At the r2SCAN meta-GGA level, Cs2ThAu2Se4 (space group C2/m) shows an average Cs-site bond length (11 nearest neighbors) of 3.887 Å.